DFT results

Within r²SCAN, CaSc3Fe (Pm-3m, No. 221) is found to have a states at the Fermi level per eV per atom of its element (Ca 3d) of 0.59, a states at the Fermi level per eV per atom of its element (Sc 3d) of 0.75 and a states at the Fermi level per eV per atom of its element (Fe 3d) of 0.22.